First-principles data

Within PET-OMat-S (machine-learned potential), cubic MgCe (space group Pm-3m) (+2.4% uniaxial strain along [001]) is found to have a minimum optical phonon frequency ω_min at the Γ point (imaginary modes negative) of 214.5 cm⁻¹.
Within SevenNet-0 (machine-learned potential), LuTaO4 (space group P-4m2) is found to have a minimum optical phonon frequency ω_min at the Γ point (imaginary modes negative) of -121.8 cm⁻¹.
Within PBEsol, soda niter (NaNO3) is found to have a minimum optical phonon frequency ω_min at the Γ point (imaginary modes negative) of 68.00 cm⁻¹.
cubic ordered In0.75Ga0.25Sb (space group P-43m) was studied in PBE (remark: doubtful), where its minimum optical phonon frequency ω_min at the Γ point (imaginary modes negative) equals 34.28 cm⁻¹.
Within MACE-MPA-0 (machine-learned potential), monoclinic WZrBi2O8 (space group C2) is found to have a minimum optical phonon frequency ω_min at the Γ point (imaginary modes negative) of 59.87 cm⁻¹.
InGaPSb (space group Pmm2) was studied in PBE, where its minimum optical phonon frequency ω_min at the Γ point (imaginary modes negative) equals 55.61 cm⁻¹.
cubic ordered CuMgAs0.25P0.75 (space group P-43m) was studied in MACE-MPA-0 (machine-learned potential), where its minimum optical phonon frequency ω_min at the Γ point (imaginary modes negative) equals 84.98 cm⁻¹.
InGaPAs (space group Pmm2) (+1.5% biaxial strain in the (001) plane, other dimensions held) was studied in LDA, where its minimum optical phonon frequency ω_min at the Γ point (imaginary modes negative) equals 66.33 cm⁻¹.
Within PET-OMat-S (machine-learned potential), monoclinic ordered PtNiGe0.5Si1.5 (space group Pm) is found to have a minimum optical phonon frequency ω_min at the Γ point (imaginary modes negative) of 74.30 cm⁻¹.
rhombohedral ordered Cd0.5Zn0.5Se (space group R3m) was studied in SevenNet-l3i5 (machine-learned potential), where its minimum optical phonon frequency ω_min at the Γ point (imaginary modes negative) equals 41.25 cm⁻¹.
NbNiAl2 (space group I-4m2) (+1.5% biaxial strain in the (001) plane) was studied in MACE-MPA-0 (machine-learned potential), where its minimum optical phonon frequency ω_min at the Γ point (imaginary modes negative) equals 123.9 cm⁻¹.
Within PBE, MgSnS2 (space group P4/mmm) is found to have a minimum optical phonon frequency ω_min at the Γ point (imaginary modes negative) of 63.05 cm⁻¹.